Simulation summary

Pd5AuCu2 in I4/mmm, neutral C interstitial, 32-atom cell | HISS | electronic density of states near the Fermi level (within about 0.4 eV): 0.434 states/eV per atom
UPdSb2 in P4/nmm, neutral Pd_i, 32 atoms/cell | r2SCAN meta-GGA | electronic density of states near the Fermi level (within about 0.4 eV): 0.705 states/eV per atom | degree of spin polarisation around EF: 0.19 % | net spin magnetic moment per cell: 0.630 Bohr magnetons | largest single-site spin moment (m_max): 2.502 Bohr magnetons